Simulation summary

crystal  space group  case  functional  remark  result
Ni3Ga  Fm-3m  -  DFT-r2SCAN  -  ΔHf -0.24 eV/atom
Au3TaTe4  P-42m, no. 111  +2% biaxial strain in the (001) plane, other dimensions held  DFT-r2SCAN  -  density of states N(E) averaged over approximately EF ± 0.2 eV 0.091 states/eV per atom; strain energy Es 4.091 meV per atom; avg. in-plane stress (+ = tension) 1.079 GPa
SnSiO4  Pmma, no. 51  -  DFT-HSE06  -  cell volume per atom 21.9 Å3/atom
Na2AgAuTe2  Amm2  -  r2SCAN+SOC  doubtful: it includes the strain energy of another functional's geometry  energy relative to the ordered P-6m2 structure 3.633 meV per atom
Cd6S2Se3Te  Pm, no. 6  -  DFT (LDA)  doubtful: the gap is so narrow that the bands may be crossed or inverted  computed band gap 0.12 eV
YRu  P63/mmc, no. 194  -  WC  -  ΔHf -0.22 eV/atom
B7N5P2  R3m, no. 160  -  optPBE-vdW  doubtful: it includes the strain energy of another functional's geometry  ΔHf -0.60 eV/atom
Rh5Co  P4/mmm  -  SevenNet-0 (machine-learned potential)  -  cell volume per atom 13.7 Å3/atom
AgAlZrTe4  I-4, no. 82  -  SOGGA11-X  -  computed direct gap Eg,dir 3.542 eV
Al2B3P4As  R3m, no. 160  -2% biaxial strain in the (0001) plane  SevenNet-l3i5 (machine-learned potential)  -  cell volume per atom 14.6 Å3/atom
Ba2SrZr2TiO9  P-3m1, no. 164  -  DFT-r2SCAN  doubtful  mh* (harmonic average over directions) 1.252 mₑ
BaZn2Si  P63/mmc  -  DFT-r2SCAN  -  density of states N(E) averaged over approximately EF ± 0.2 eV 0.529 states/eV per atom
Lu4ScAl5  P4/mmm, no. 123  -  DFT-r2SCAN  -  density 6.974 g/cc; mean NN distance 2.995 Å; unit-cell parameter a 3.475 Å; unit-cell edge length c 17.34 Å; ⟨d⟩ from the Al site to its 12 NNs 3.154 Å
CsScMnI6  P312  +1.5% biaxial strain in the (0001) plane  DFT-HSE06  -  maximum atom-resolved spin moment 4.521 Bohr magnetons
ScTlTe3  Cmc21, no. 36  on the lattice of ScInTe3  HSE06+D3(BJ)  -  computed band gap 0.38 eV
ScGa3Al3Sb7  R3m, no. 160  -  DFT-PBEsol  -  cell volume per atom 29.8 Å3/atom